| formula | space group | case | theory | mean initial-state B 1s core-level binding energy [eV] | span of 1s core-level energies over all boron sites without final-state effects [eV] |
|---|---|---|---|---|---|
| W2TiB4 | Immm, #71 | element: B | r2SCAN, initial state alone | 188.44 | 0.38 |